DFT results

Compound  Symmetry  Case  Functional  Remark  Result
Si(100)-2×1 saturated with coadsorbed NH2 and H (one pair per dimer, all NH2 on one side of the row)  -  reaction N-H* + ZrCl4 → N-ZrCl3* + HCl (first ligand exchange), 1.18 nm² cell  r²SCAN+rVV10  this method missed its lab check on barriers; a higher saddle may lie on the way  energy barrier relative to the adsorbed reactants 1.14 eV; TS energy relative to isolated reactants -0.68 eV; reverse barrier (from an intermediate) 0.47 eV; overall barrier E_b (biggest climb from any state to a downstream state, up to and including desorption) 1.83 eV
amorphous InGaZnO4 generated with a cooling rate of 270 K/ps  -  O atom (bonded to 2 In and 1 Ga; 3.30 Å from the defect) at an O vacancy (charge 0; the missing O was bonded to 1 In, 2 Ga and 1 Zn; nearest metals Ga at 1.5 Å, Zn at 1.7 Å, Ga at 2.4 Å, In at 2.5 Å and In at 3.5 Å)  r²SCAN  not checked against measurements; a learned potential made the glass; with the core hole its sign may differ  initial-state oxygen 1s core-electron binding energy minus its mean value in the film without defects -0.01 eV; initial-state contribution to the O 1s binding energy shift, referenced to the same atom with no defect present 0.06 eV
SiHN(C(CH3)(NCH3))(CH3) on NiSi(111) with mixed Ni–Si termination  -  -  rev-vdW-DF2  the surface itself rearranges  nearest surface Si distance from adsorbate N 1.77 Å; nearest surface Si distance from adsorbate C 2.02 Å; nearest surface Ni distance from adsorbate Si 2.23 Å; nearest-neighbour distance from adsorbate Si to surface Si 2.32 Å; longest C-N bond length in the adsorbate 1.58 Å; length of the C–C bond in the adsorbed state 1.52 Å
amorphous HfO2 with 6.7 OH/nm²  -  reaction OH* + PhCOOH → C7H5O2* + H2O (PhCOOH = benzoic acid), 1.19 nm² cell  optB88-vdW//r²SCAN+rVV10  not checked against measurements; one patch of a glass that a learned potential made  ΔE_rxn (separated reactants → adsorbed products) -1.61 eV; reaction energy from the separated reactants to the separated products, with the surface annealed -0.72 eV
reaction of adsorbed RhCl3 with adsorbed Al to form adsorbed RhCl2 and adsorbed AlCl on Al/Rh-terminated RhAl(110)  -  -  harmonic transition-state theory on RPBE//rev-vdW-DF2  no saddle was found on the path  log10 of the reverse reaction rate per site in s⁻¹ at unit coverages and 300 °C -5.8
gas-phase dissociative electron attachment e⁻ + HfF4(SMe2) → HfF3(SMe2)⁻ (as loosely held pieces) + F  -  -  PBE0-D3(BJ)//ωB97X-D3(BJ)  not checked against measurements  E_th (thermochemical, 0 K) 6.13 eV
SrNb4O6  P4/mmm  r2SCAN structure  HSE06 + Boltzmann transport with a constant relaxation time  the same calculation in r2SCAN missed its lab check on Hall coefficients for a constant mean free path; the mean Hall coefficient's sign depends on the scattering that is assumed; so anisotropic that a polycrystal's value can lie far from the mean; numerically unsure, as it hardly conducts in one direction  ordinary Hall coefficient R_0 at 295 K in a weak field parallel to a (negative for electron-like carriers) -6.13 ×10⁻¹⁰ m³/C; 295 K low-field ordinary Hall coefficient (B along c, electrons negative, holes positive) -3.25 ×10⁻¹⁰ m³/C; ordinary R_H at 295 K (low-field limit, directional average, negative if electron-like) -5.17 ×10⁻¹⁰ m³/C
beta-gallium oxide  -  chromium at the gallium position, charge +1, spin 1, on the Ga site with 6 O at a mean 2.00 Å, about Cs symmetry, nucleus: Cr with 6 O at 1.85 to 2.02 Å, part of the defect and with the most spin  r²SCAN on HSE06 geometries  not checked against measurements  ⁵³Cr quadrupolar coupling constant C_Q 28.8 MHz
H_i near the HfO2/SiO2/Si0.75Ge0.25(001) interface (Si0.75Ge0.25 strained to Si)  -  0.4 Å into the Si0.75Ge0.25 from interface 4, the lower (001) face of Si0.75Ge0.25 against SiO2, bonded to 2 Si at charge +1, bonded to 1 Si at charge -1  HSE  one site in one model; a metastable level; this method missed its lab check; includes rebonding  vertical charge transition level above the Si0.75Ge0.25 VBM (charge 0 → +1) 0.04 eV; E_rel (q: 0 → +1, after the vertical transition) 0.68 eV; configuration coordinate displacement ΔQ for the +1/0 transition 9.0 amu^½ Å
c-boron nitride  -  interstitial aluminum atom  r²SCAN  the guest may have taken a host atom's site  nearest-neighbor Al-N distance (charge state +3) 1.73 Å; nearest-neighbor Al-N distance (charge state +1) 1.73 Å; nearest-neighbor Al-N distance (charge state 0) 1.75 Å; nearest-neighbor Al-N distance (charge state -1) 1.77 Å
zinc-blende SiGe  -  defect pair of an interstitial oxygen atom and a germanium vacancy, an ordered alloy, charge 0, atom: Si with 1 O at 1.69 Å and 3 Ge at 2.39 to 2.53 Å, 1.7 Å from the defect  r²SCAN  -  ground-state Bader charge of Si 1.07 e; change in Si Bader charge relative to the perfect crystal 0.72 e
gas-phase dissociative electron attachment e⁻ + Ru(EtCp)(CO)2 → Ru(CO)2 + EtCp⁻  -  -  B2GP-PLYP-D3(BJ)//ωB97X-D3(BJ)  not checked against measurements  E_th (thermochemical, 0 K) 2.49 eV
gas-phase dissociation InH(OMe)2⁻ → In(OMe)2 + H⁻  -  -  ωB97M-V//ωB97X-D3(BJ)  not checked against measurements  dissociation energy D_0 3.16 eV
Zn at the Σ5 (210)[001] symmetric tilt grain boundary in fcc Rh  -  1.24 solute atoms per nm²  GGA-PBEsol  the same calculation in r2SCAN missed its lab check  most negative segregation energy among the sites, from the most stable site in bulk Rh (negative = attractive) -0.32 eV
hydroxylated monoclinic ZrO2(-111), with 4.5 bridging OH per nm², carrying the product of O-H* + MoO2Cl2 → O-MoO2Cl* + HCl  -  reaction MoO2Cl* + H2 → (MoO2Cl·H2)* (with its H-H bond parted), 1.33 nm² cell, gas at 10 Pa  transition-state theory on HSE06-D3(BJ)//r²SCAN+rVV10  not checked against measurements; a structure isn't fully relaxed; the precursor's own reaction is doubtful; the product can fall back, so it assumes a further step that takes 1 s; with estimated vibrations  base-10 logarithm of the per-site net rate in s⁻¹ at 150 °C, assuming no competing reactions -16.7; base-10 logarithm of the per-site net rate in s⁻¹ at 250 °C, assuming no competing reactions -13.0; base-10 logarithm of the per-site net rate in s⁻¹ at 350 °C, assuming no competing reactions -10.5; base-10 logarithm of the per-site net rate in s⁻¹ at 450 °C, assuming no competing reactions -9.0
*Al(CH3)2F → *Al(CH3)2 + *F over Mo(321)  -  -  RPBE//rev-vdW-DF2  -  forward activation barrier from the adsorbed reactant 0.02 eV; apparent activation energy relative to the gas-phase reactant -1.28 eV